Al1 Cu1 Si2 Sr1 (I-4m2, tetragonal); MACE-MPA-0 (machine-learned potential); C44 49.18 GPa; Poisson's ratio νH in the Hill approximation 0.254; longitudinal sound velocity vl (polycrystalline) 5.590 km/s; polycrystalline shear wave velocity 3.211 km/s; Debye temperature (elastic) 401.4 K
PdCu4 (I4/m); MACE-MPA-0 (machine-learned potential); C44 77.99 GPa; Poisson's ratio νH in the Hill approximation 0.347; longitudinal sound velocity vl (polycrystalline) 4.697 km/s; polycrystalline shear wave velocity 2.275 km/s; Debye temperature (elastic) 325.8 K
In8PAs6Sb (R3m); PBEsol; C44 22.67 GPa; Poisson's ratio νH in the Hill approximation 0.298; theoretical Vickers hardness (Hv, empirical model) 3.850 GPa; longitudinal sound velocity vl (polycrystalline) 4.006 km/s; polycrystalline shear wave velocity 2.149 km/s; Debye temperature (elastic) 233.7 K
NaKHgTe (F-43m); PBEsol; C44 8.43 GPa; Poisson's ratio νH in the Hill approximation 0.295; longitudinal sound velocity vl (polycrystalline) 2.487 km/s; polycrystalline shear wave velocity 1.341 km/s; Debye temperature (elastic) 142.8 K
BaGaAs (P3m1); PET-OMAD-S (machine-learned potential); C44 33.99 GPa; Poisson's ratio νH in the Hill approximation 0.302; longitudinal sound velocity vl (polycrystalline) 3.491 km/s; polycrystalline shear wave velocity 1.861 km/s; Debye temperature (elastic) 205.1 K
Bi1 Cl6 Ga1 (P312, trigonal); SevenNet-0+D3(BJ) (machine-learned potential); C44 2.23 GPa; Poisson's ratio νH in the Hill approximation 0.317
Ag1 Rh1 Ru1 Zr1 (F-43m, cubic); HSEsol; C44 83.81 GPa; Poisson's ratio νH in the Hill approximation 0.373
Al1 La2 Te1 (P4/mmm, tetragonal); PBEsol; C44 12.76 GPa; unscreened plasma energy averaged over polarisation directions 3.134 eV; Drude plasma frequency for light polarized in the basal plane 2.955 eV; bare c-axis plasma frequency ωp,c 3.465 eV; directionally averaged resistivity–mean free path product 20.82 10⁻¹⁶ Ω m²; ab-plane ρ × λ 22.58 10⁻¹⁶ Ω m²
ordered Sc0.8Ga0.2N (I4/m, tetragonal); PET-OMat-S (machine-learned potential); C44 147.6 GPa; Poisson's ratio νH in the Hill approximation 0.229; longitudinal sound velocity vl (polycrystalline) 8.739 km/s; polycrystalline shear wave velocity 5.181 km/s; Debye temperature (elastic) 762.2 K
F3 N1 Sr3 (Pm-3m, cubic); r²SCAN; C44 33.76 GPa; Poisson's ratio νH in the Hill approximation 0.233; longitudinal sound velocity vl (polycrystalline) 5.476 km/s; polycrystalline shear wave velocity 3.233 km/s; Debye temperature (elastic) 396.0 K
Co2 Pd1 Si2 (P4/mbm, tetragonal); SevenNet-0 (machine-learned potential); C44 64.20 GPa; Poisson's ratio νH in the Hill approximation 0.367; longitudinal sound velocity vl (polycrystalline) 5.952 km/s; polycrystalline shear wave velocity 2.725 km/s; Debye temperature (elastic) 400.1 K
O6 Sn1 Sr1 Te1 (P312, trigonal); PET-OMat-S (machine-learned potential); C44 36.42 GPa; Poisson's ratio νH in the Hill approximation 0.287; longitudinal sound velocity vl (polycrystalline) 5.284 km/s; polycrystalline shear wave velocity 2.890 km/s; Debye temperature (elastic) 387.7 K
Ag2SiTeO6 (R3); SevenNet-0 (machine-learned potential); C44 4.44 GPa; Poisson's ratio νH in the Hill approximation 0.399
As7 Ga2 In5 (I-4m2, tetragonal); PBEsol; C44 38.45 GPa; Poisson's ratio νH in the Hill approximation 0.285; theoretical Vickers hardness (Hv, empirical model) 4.442 GPa; longitudinal sound velocity vl (polycrystalline) 4.206 km/s; polycrystalline shear wave velocity 2.307 km/s; Debye temperature (elastic) 256.6 K
Au3 Ba1 Si1 (I4mm, tetragonal); PET-MAD-S 1.6 (machine-learned potential); C44 25.16 GPa; Poisson's ratio νH in the Hill approximation 0.357; longitudinal sound velocity vl (polycrystalline) 3.117 km/s; polycrystalline shear wave velocity 1.471 km/s; Debye temperature (elastic) 173.9 K
ordered Ta0.8Nb0.2W (P4/mmm, tetragonal); PET-OMAD-S (machine-learned potential); C44 60.24 GPa; Poisson's ratio νH in the Hill approximation 0.380; longitudinal sound velocity vl (polycrystalline) 4.209 km/s; polycrystalline shear wave velocity 1.851 km/s; Debye temperature (elastic) 244.2 K
wurtzite GaAs; PET-OMAD-S (machine-learned potential); C44 30.46 GPa; Poisson's ratio νH in the Hill approximation 0.262; theoretical Vickers hardness (Hv, empirical model) 5.546 GPa; longitudinal sound velocity vl (polycrystalline) 4.643 km/s; polycrystalline shear wave velocity 2.636 km/s; Debye temperature (elastic) 308.1 K [lab value: GaAs (F-43m): Poisson's ratio 0.23, Knoop hardness 750 kgf/mm², or 7.35 GPa (50 g load), transverse speed of sound 3.35 km/s (single crystal, 300 K, piezoelectrically active shear mode), Debye temperature 356 K (210 K, calorimetric); GaAs (cubic, F-43m): longitudinal speed of sound 5.2 km/s]
Hg3 S2 Te1 (I-4m2, tetragonal); Stillinger-Weber (force field); C44 24.01 GPa; Poisson's ratio νH in the Hill approximation 0.356; longitudinal sound velocity vl (polycrystalline) 3.170 km/s; polycrystalline shear wave velocity 1.500 km/s; Debye temperature (elastic) 166.2 K
Hg6S2Se3Te (P3m1); PBEsol; C44 11.68 GPa; Poisson's ratio νH in the Hill approximation 0.376; longitudinal sound velocity vl (polycrystalline) 2.962 km/s; polycrystalline shear wave velocity 1.321 km/s; Debye temperature (elastic) 145.2 K
Al1 Mn1 Si1 (P42/mmc, tetragonal); SevenNet-l3i5 (machine-learned potential); C44 39.60 GPa; Poisson's ratio νH in the Hill approximation 0.360; longitudinal sound velocity vl (polycrystalline) 7.313 km/s; polycrystalline shear wave velocity 3.424 km/s; Debye temperature (elastic) 466.1 K
Hg2 S1 Se4 Zn3 (R3m, rhombohedral); Stillinger-Weber (force field); C44 21.64 GPa; Poisson's ratio νH in the Hill approximation 0.324; longitudinal sound velocity vl (polycrystalline) 3.904 km/s; polycrystalline shear wave velocity 1.994 km/s; Debye temperature (elastic) 229.7 K
ordered AlP0.6Sb0.4 (I-4m2, tetragonal); PET-OMat-S (machine-learned potential); C44 45.08 GPa; Poisson's ratio νH in the Hill approximation 0.268; theoretical Vickers hardness (Hv, empirical model) 5.430 GPa; longitudinal sound velocity vl (polycrystalline) 5.933 km/s; polycrystalline shear wave velocity 3.338 km/s; Debye temperature (elastic) 382.0 K
Cu1 Ge2 Hf1 Pd1 (I-4m2, tetragonal); PET-OMat-S (machine-learned potential); C44 37.40 GPa; Poisson's ratio νH in the Hill approximation 0.417
Ba1 Mg1 Se4 Ti1 (P4/nbm, tetragonal); SevenNet-0 (machine-learned potential); C44 6.96 GPa; Poisson's ratio νH in the Hill approximation 0.306; longitudinal sound velocity vl (polycrystalline) 2.874 km/s; polycrystalline shear wave velocity 1.520 km/s; Debye temperature (elastic) 159.1 K